First-principles data

HISS predicts that interstitial oxygen near the interface between amorphous ZrO2 and the underlying amorphous Al2O3 (within the a-Al2O3 film, 1.5 Å away from interface no. 1, (1 Al, 3 Zr)-coordinated at net charge +2, (3 Al, 1 Zr)-coordinated at net charge -2) (remark: one site in one model; a metastable level in HSE06; the defect moves or rebonds away from this site; its depth differs with its charge; the same calculation in HSE06 missed its lab check) has a trap energy ET − EV for the +2/+1 transition, with respect to the a-ZrO2 valence band of 1.99 eV and a trap energy ET − EV for the +1/0 transition, with respect to the a-ZrO2 valence band of 1.09 eV.